GGA-PBEsol predicts that an interstitial vanadium atom neighboring a cobalt monovacancy in CoSi2 (space group Fm-3m, no. 225) (in a hole beside the vacant site) (remark: not checked against measurements) has a formation energy relative to that of V on Co's site of -1.44 eV, a relative formation energy of V (most stable site = 0) under extreme Co-rich conditions, at which a native defect forms at no energy cost of 1.34 eV, a relative formation energy of V (most stable site = 0) under extreme Si-rich conditions, at which a native defect forms at no energy cost of 0.49 eV and a relative formation energy of V (most stable site = 0) at chemical potentials midway between the two limits of 0.91 eV.